Calculated properties

| compound | symmetry | system | method | remark | result |
|---|---|---|---|---|---|
| HfTi2Si3C6 | P31m | neutral Ti vacancy, 36-atom cell, from the pure elements | r2SCAN+rVV10 | doubtful: it includes the strain energy of another functional's geometry | formation energy 7.95 eV |
| tetragonal Cu3HfSb2 | P4mm, no. 99 | - | MACE-MPA-0 (machine-learned potential) | - | volume 18.4 Å³ per atom |
| monoclinic Cd6Te3S2Se | Cm, no. 8 | - | PBEsol | - | hole mass (harmonic mean over directions) 0.169 m_e; energy of mixing from Cd6S5Se and Cd6Te5Se in the Cm structure 17.36 meV/atom |
| TaMoS4 | - | freestanding sheet | PBEsol | - | density of states within about 0.4 eV of the Fermi level 0.461 states/eV per atom |